Calculated properties

gaseous WCl5(SMe), name: pentachloro(methanethiolato)tungsten
functional: ωB97X-D3(BJ)
largest Cl-W-S angle: 170 degrees

gaseous WCl5(SH), name: pentachloro(sulfanyl)tungsten
functional: ωB97X-D3(BJ)
largest Cl-W-S angle: 172 degrees